Formula & Case & Functional & Remark & Result \\
\hline
(0001)-oriented GaN with an otherwise H-terminated surface and one Sc in place of the nearest top atom of the same kind that is not bound to the reacting site & reaction NH3(g) + CH3* → NH2* + CH4(g) (exchange with a surface group; the molecule's H atom bonds to the surface group's C atom, and the rest of the molecule stays on the surface) at a surface Ga atom, θ(H) = 3/4, H adsorbed on a neighbouring Ga atom, in-plane cell area 1.05 nm² & HSE06-D3(BJ)//r2SCAN+rVV10 & not checked against measurements; the barrier may be largely the molecule's release from another site; the surface rearranged as it relaxed & ΔE‡ (from the adsorbed state) 1.69 eV; TS energy vs. separated reactants 0.51 eV; Eb,rev referenced to the adsorbed products 0.24 eV \\
amorphous Ta2O5 with 4.7 OH per nm² & reaction Hf(NEtMe)4 → Hf(NEtMe)3* + NEtMe* (Hf(NEtMe)4 = tetrakis(ethylmethylamido)hafnium), 1.27 nm² cell & r2SCAN+rVV10 & this method missed its lab check on barriers; crowded by its periodic images; one patch of a glass that a learned potential made; other bonds change too; the slab has a lower form & barrier height measured from the adsorbed state 0.66 eV \\
adsorbate-free Cu(111) & etch step CH3Cl(g) → CH3 (on 3 Cu) + Cl (on 3 Cu) (CH3Cl breaking its C-Cl bond), 0.88 nm² supercell & RPBE//r2SCAN+rVV10 & not checked against measurements & barrier height measured from the adsorbed state 0.83 eV; ETS relative to the separated reactants 1.09 eV; reverse activation energy 1.29 eV; max_(i<j) (Ej − Ei) along the reaction path 1.09 eV \\
hydroxylated α-cristobalite SiO2(101) surface with a single-silanol density of 4.9 OH/nm² & etch step (*O)3Si(OH) + HF(g) → (*O)2SiF(OH) + *OH (HF breaking the Si-O back bond, with a neighbouring group of the surface as the proton's relay), 1.63 nm² supercell & ωB97M-V//r2SCAN+rVV10 with a CCSD(T) cluster correction & r2SCAN+rVV10 missed its lab check on barriers; a lower path may exist & barrier height measured from the adsorbed state 2.26 eV; ETS relative to the separated reactants 1.64 eV; reverse activation energy 1.38 eV \\